First-principles data

Crystal & Space group & Theory & Result \\
\hline
CeMg2P2 & P-3m1 & DFT (r2SCAN) & electrons per atom (filled shells, Ce 5d) 2.3; electrons per atom (filled shells, Ce 4f) 1.2; band centre from the Fermi level (filled shells, Ce 4f) -0.67 eV; electrons per atom (filled shells, P 3p) 4.5; band centre from the Fermi level (filled shells, P 3p) -3.67 eV \\
La$_{5}$SbSe$_{4}$ & I4/mmm, tetragonal & r2SCAN+rVV10 & electrons per atom (filled shells, La 5d) 2.1; electrons per atom (filled shells, La 4f) 0.2; band centre from the Fermi level (filled shells, La 4f) -2.16 eV; electrons per atom (filled shells, Sb 5s) 1.4; band centre from the Fermi level (filled shells, Sb 5s) -9.33 eV; electrons per atom (filled shells, Sb 5p) 3.6 \\
KRbH$_{2}$Br$_{4}$ & I422, tetragonal & r2SCAN+rVV10 & electrons per atom (filled shells, Br 4p) 5.5; band centre from the valence band top (filled shells, Br 4p) -0.98 eV \\
gold(I) chloride (AuCl) & I4$_{1}$/amd, tetragonal & r2SCAN+rVV10 & electrons per atom (filled shells, Au 5d) 9.6; band centre from the valence band top (filled shells, Au 5d) -3.15 eV; electrons per atom (filled shells, Cl 3p) 5.4; band centre from the valence band top (filled shells, Cl 3p) -4.31 eV \\
C$_{10}$H$_{10}$N$_{2}$O$_{8}$S$_{2}$Zn & P-1, triclinic & r2SCAN+rVV10 & electrons per atom (filled shells, N 2p) 3.4; band centre from the valence band top (filled shells, N 2p) -6.31 eV; electrons per atom (filled shells, H 1s) 0.6; band centre from the valence band top (filled shells, H 1s) -6.07 eV; electrons per atom (filled shells, Zn 3d) 9.9; band centre from the valence band top (filled shells, Zn 3d) -3.97 eV \\
C4H3BF2LiNO4 & Pnma & r2SCAN+rVV10 & electrons per atom (filled shells, B 2p) 0.9; band centre from the valence band top (filled shells, B 2p) -6.39 eV; electrons per atom (filled shells, C 2p) 2.3; band centre from the valence band top (filled shells, C 2p) -4.45 eV; electrons per atom (filled shells, O 2p) 4.7; band centre from the valence band top (filled shells, O 2p) -3.37 eV \\
CoVAs & F-43m, cubic & DFT (r2SCAN) & electrons per atom (filled shells, As 4p) 3.9; band centre from the Fermi level (filled shells, As 4p) -5.12 eV \\
Ga$_{6}$Pt$_{9}$Ca$_{2}$ & P6/mmm, hexagonal & DFT (r2SCAN) & electrons per atom (filled shells, Pt 5d) 9.0; band centre from the Fermi level (filled shells, Pt 5d) -3.45 eV; electrons per atom (filled shells, Ga 4s) 1.2; band centre from the Fermi level (filled shells, Ga 4s) -7.25 eV; electrons per atom (filled shells, Ga 4p) 2.3; band centre from the Fermi level (filled shells, Ga 4p) -3.93 eV \\
Y2InB2 & Cmmm & DFT (r2SCAN) & electrons per atom (filled shells, Y 4d) 2.0; band centre from the Fermi level (filled shells, Y 4d) -2.30 eV; electrons per atom (filled shells, In 5s) 1.2; band centre from the Fermi level (filled shells, In 5s) -5.65 eV; electrons per atom (filled shells, In 5p) 2.2; band centre from the Fermi level (filled shells, In 5p) -2.02 eV \\
sodium nickel fluoride (NaNiF$_{3}$) & Cmcm, orthorhombic & r2SCAN+U & electrons per atom (filled shells, Ni 3d) 8.2; band centre from the valence band top (filled shells, Ni 3d) -1.61 eV; electrons per atom (filled shells, F 2p) 5.8; band centre from the valence band top (filled shells, F 2p) -2.83 eV \\
AgCa$_{2}$Sr$_{2}$ & I4$_{1}$/amd, tetragonal & DFT (r2SCAN) & electrons per atom (filled shells, Ag 4d) 9.9; band centre from the Fermi level (filled shells, Ag 4d) -5.04 eV \\
Al$_{2}$Rh$_{2}$CoFeHf$_{2}$ & P-4m2, tetragonal & DFT (r2SCAN) & electrons per atom (filled shells, Hf 5d) 3.1; band centre from the Fermi level (filled shells, Hf 5d) -3.13 eV; electrons per atom (filled shells, Fe 3d) 7.0; band centre from the Fermi level (filled shells, Fe 3d) -1.61 eV; electrons per atom (filled shells, Co 3d) 7.9; band centre from the Fermi level (filled shells, Co 3d) -2.21 eV \\